DFT results

| crystal | space group | case | theory | formation energy [eV per atom] |
|---|---|---|---|---|
| rhombohedral Mo3 Nb2 Ta4 W3 | R-3m | 1 + 1 superlattice | PET-OMAD-S (machine-learned potential) | 0.05 |